DFT results

Within ωB97M-V//r2SCAN+rVV10 with a CCSD(T) cluster correction, the reaction SiH4(g) + Cl* → H* + SiH3Cl(g) (exchange with a surface group; the two bonds swap partners) at a surface Si atom on chlorine-covered silicon (001)-2×1 surface with its in-plane lattice parameter changed by −1.5% (2.29 nm² slab cell) (remark: not checked against measurements; includes a rearrangement after desorption) is found to have an overall barrier (largest rise from any state to a later one, desorption included) of 1.78 eV.
Within rev-vdW-DF2//r2SCAN+rVV10, the reaction O-H* + SiMe2(NMe2)2 → O-SiMe2(NMe2)* + HNMe2 (first ligand exchange) on α-cristobalite SiO2(101) with 4.9 single silanols per nm² (1.63 nm² cell) (remark: r2SCAN+rVV10 missed its lab check on barriers; a higher saddle may lie on the way; includes a rearrangement after desorption) is found to have an overall barrier (largest rise from any state to a later one, desorption included) of 0.53 eV.